{"compound": "RbNa2SnF8", "space_group": "#10", "method": "r2SCAN shifted to the HSE06 gap", "refractive index in the long-wavelength limit": 1.39, "electronic part of the relative permittivity (ε_el)": 1.94, "real part of the complex refractive index at 589 nm": 1.40, "optical anisotropy Δn in the long-wavelength limit": 0.117, "optical anisotropy Δn (589 nm)": 0.136, "Abbe number": 43}
{"compound": "ordered NaGa0.5Al0.5O2", "space_group": "#82", "method": "r2SCAN shifted to the HSE06 gap", "refractive index in the long-wavelength limit": 1.61, "electronic part of the relative permittivity (ε_el)": 2.60, "real part of the complex refractive index at 589 nm": 1.63, "optical anisotropy Δn in the long-wavelength limit": 0.009, "optical anisotropy Δn (589 nm)": 0.010, "Abbe number": 47}
{"compound": "PaCmO4", "space_group": "R-3m", "method": "r2SCAN shifted to the HSE06 gap", "refractive index in the long-wavelength limit": 2.18, "electronic part of the relative permittivity (ε_el)": 4.76, "real part of the complex refractive index at 589 nm": 2.23, "optical anisotropy Δn in the long-wavelength limit": 0.069, "optical anisotropy Δn (589 nm)": 0.077, "Abbe number": 31}
{"compound": "CaMn(SO4)2", "space_group": "P-3m1", "method": "r2SCAN+U shifted to the HSE06 gap", "refractive index in the long-wavelength limit": 1.62, "electronic part of the relative permittivity (ε_el)": 2.64, "real part of the complex refractive index at 589 nm": 1.64, "optical anisotropy Δn in the long-wavelength limit": 0.020, "optical anisotropy Δn (589 nm)": 0.021, "Abbe number": 70}
{"compound": "MgBeO2", "space_group": "#33", "method": "r2SCAN shifted to the HSE06 gap", "refractive index in the long-wavelength limit": 1.66, "electronic part of the relative permittivity (ε_el)": 2.75, "real part of the complex refractive index at 589 nm": 1.67, "optical anisotropy Δn in the long-wavelength limit": 0.007, "optical anisotropy Δn (589 nm)": 0.007, "Abbe number": 68}
{"compound": "C14H10CuN6O4", "space_group": "Cc", "method": "r2SCAN+rVV10 shifted to the HSE06 gap", "refractive index in the long-wavelength limit": 1.67, "electronic part of the relative permittivity (ε_el)": 2.80, "real part of the complex refractive index at 589 nm": 1.70, "optical anisotropy Δn in the long-wavelength limit": 0.103, "optical anisotropy Δn (589 nm)": 0.109, "Abbe number": 34}
{"compound": "ordered Hf0.75Ti0.25O2", "space_group": "#2", "method": "r2SCAN shifted to the HSE06 gap", "refractive index in the long-wavelength limit": 2.15, "electronic part of the relative permittivity (ε_el)": 4.61, "real part of the complex refractive index at 589 nm": 2.20, "optical anisotropy Δn in the long-wavelength limit": 0.083, "optical anisotropy Δn (589 nm)": 0.093, "Abbe number": 34}
{"compound": "Ga2Se2S", "space_group": "#9", "method": "r2SCAN shifted to the HSE06 gap", "refractive index in the long-wavelength limit": 2.50, "electronic part of the relative permittivity (ε_el)": 6.25, "real part of the complex refractive index at 589 nm": 2.70, "optical anisotropy Δn in the long-wavelength limit": 0.077, "optical anisotropy Δn (589 nm)": 0.091, "direct-transition absorption onset at α = 1 × 10⁴ cm⁻¹ [eV]": 2.30}
{"compound": "K2SiS3", "space_group": "#2", "method": "r2SCAN+rVV10 shifted to the HSE06 gap", "refractive index in the long-wavelength limit": 1.91, "electronic part of the relative permittivity (ε_el)": 3.66, "real part of the complex refractive index at 589 nm": 1.96, "optical anisotropy Δn in the long-wavelength limit": 0.088, "optical anisotropy Δn (589 nm)": 0.102, "Abbe number": 25}
{"compound": "LiPb2NiO6", "space_group": "#1", "method": "r2SCAN+U shifted to the HSE06 gap", "refractive index in the long-wavelength limit": 2.52, "electronic part of the relative permittivity (ε_el)": 6.35, "real part of the complex refractive index at 589 nm": 2.75, "optical anisotropy Δn in the long-wavelength limit": 0.233, "optical anisotropy Δn (589 nm)": 0.575, "direct-transition absorption onset at α = 1 × 10⁴ cm⁻¹ [eV]": 1.73}
{"compound": "KRhF4", "space_group": "#15", "method": "r2SCAN shifted to the HSE06 gap", "refractive index in the long-wavelength limit": 1.72, "electronic part of the relative permittivity (ε_el)": 2.95, "real part of the complex refractive index at 589 nm": 1.77, "optical anisotropy Δn in the long-wavelength limit": 0.074, "optical anisotropy Δn (589 nm)": 0.121, "Abbe number": 15}
{"compound": "Na4Tb3YSe8", "space_group": "#166", "method": "r2SCAN+rVV10 shifted to the HSE06 gap", "refractive index in the long-wavelength limit": 2.37, "electronic part of the relative permittivity (ε_el)": 5.63, "real part of the complex refractive index at 589 nm": 2.53, "optical anisotropy Δn in the long-wavelength limit": 0.131, "optical anisotropy Δn (589 nm)": 0.179, "direct-transition absorption onset at α = 1 × 10⁴ cm⁻¹ [eV]": 3.52}
{"compound": "Rb2TaOF5", "space_group": "#107", "method": "r2SCAN shifted to the HSE06 gap", "refractive index in the long-wavelength limit": 1.50, "electronic part of the relative permittivity (ε_el)": 2.24, "real part of the complex refractive index at 589 nm": 1.51, "optical anisotropy Δn in the long-wavelength limit": 0.083, "optical anisotropy Δn (589 nm)": 0.089, "Abbe number": 68}
{"compound": "InGaUCl6", "space_group": "P-31c", "method": "r2SCAN+U shifted to the HSE06 gap", "refractive index in the long-wavelength limit": 1.85, "electronic part of the relative permittivity (ε_el)": 3.41, "real part of the complex refractive index at 589 nm": 1.91, "optical anisotropy Δn in the long-wavelength limit": 0.053, "optical anisotropy Δn (589 nm)": 0.061, "direct-transition absorption onset at α = 1 × 10⁴ cm⁻¹ [eV]": 2.98}
{"compound": "NaHg2F5", "space_group": "#63", "method": "r2SCAN shifted to the HSE06 gap", "refractive index in the long-wavelength limit": 1.56, "electronic part of the relative permittivity (ε_el)": 2.43, "real part of the complex refractive index at 589 nm": 1.59, "optical anisotropy Δn in the long-wavelength limit": 0.017, "optical anisotropy Δn (589 nm)": 0.017, "Abbe number": 29}
{"compound": "Tl6CdF8", "space_group": "#148", "method": "r2SCAN shifted to the HSE06 gap", "refractive index in the long-wavelength limit": 1.95, "electronic part of the relative permittivity (ε_el)": 3.82, "real part of the complex refractive index at 589 nm": 2.03, "optical anisotropy Δn in the long-wavelength limit": 0.079, "optical anisotropy Δn (589 nm)": 0.106, "Abbe number": 17}